| crystal | symmetry | theory | result |
|---|---|---|---|
| tetragonal Hf2ZrGeO8 | #121 | r²SCAN | average Bader charge of Hf 2.74 e; average Bader charge of Zr 2.74 e; average Bader charge of Ge 2.49 e; average Bader charge of O -1.34 e |
| monoclinic Sc2CrF8 | #12 | r2SCAN+U | atomic volume 12.7 Å³/atom |
| tetragonal Ti3NbMn2 | #123 | r²SCAN | absorptive part ε2 of the interband dielectric function averaged from 800 to 2500 nm 40 |
| rhombohedral Ag3Bi3InS8 | #166 | r²SCAN | shortest In–S bond length 2.65 Å; shortest Ag–S bond length 2.73 Å; shortest Bi–S bond length 2.81 Å |
| Rb2NpO4 | I4/mmm | r2SCAN shifted to the HSE06 gap | optical absorption edge at 1 μm⁻¹ (direct transitions only) 4.31 eV; calculated excess of the optical onset over the energy gap 0.84 eV; optical absorption edge at 10 μm⁻¹ (direct transitions only) 4.38 eV; coefficient of direct absorption for 589 nm light 0.00 per μm; ideal solar conversion efficiency of a 0.5 micron thick PV cell without phonon-assisted absorption 0.0 % |
| orthorhombic Mg3Rh13 | #38 | r²SCAN | average Bader charge of Mg 1.58 e; average Bader charge of Rh -0.37 e |
| orthorhombic PdRh2Te2 | #72 | r²SCAN | width of the energy range where the principal components of Re ε differ in sign 0.00 eV; absorptive part ε2 of the interband dielectric function averaged from 800 to 2500 nm 42 |
| tetragonal La3TiIn12 | #123 | r²SCAN | number of 5d electrons per lanthanum atom in filled states 2.5; normalized first moment of the occupied La 5d projected density of states about EF -2.10 eV; number of 4f electrons per lanthanum atom in filled states 0.1; normalized first moment of the occupied La 4f projected density of states about EF -1.12 eV; number of 3d electrons per titanium atom in filled states 2.9; normalized first moment of the occupied Ti 3d projected density of states about EF -1.23 eV |
| orthorhombic SrLa2Rh4As4 | #47 | r²SCAN | number of 4s electrons per arsenic atom in filled states 1.6; normalized first moment of the occupied As 4s projected density of states about EF -11.41 eV; number of 4p electrons per arsenic atom in filled states 3.7; normalized first moment of the occupied As 4p projected density of states about EF -3.58 eV |
| Zr8Fe2Pd | C2/m | r²SCAN | number of 4d electrons per zirconium atom in filled states 3.1; normalized first moment of the occupied Zr 4d projected density of states about EF -1.78 eV; number of 3d electrons per iron atom in filled states 6.9; normalized first moment of the occupied Fe 3d projected density of states about EF -1.86 eV; number of 4d electrons per palladium atom in filled states 9.2; normalized first moment of the occupied Pd 4d projected density of states about EF -3.98 eV |
| tetragonal MgZr2Al | #123 | r²SCAN | volume-normalized absorption cross section of a small nanosphere in water (400–700 nm) 17 μm²/μm³; volume-normalized absorption cross section of a small nanosphere in water (700–1350 nm) 6.2 μm²/μm³ |
| tetragonal Zr2CoZn | #123 | r2SCAN + SOC | m_orb(Co) for M ∥ c 0.052 μB; m_orb(Co) for M ∥ a 0.055 μB |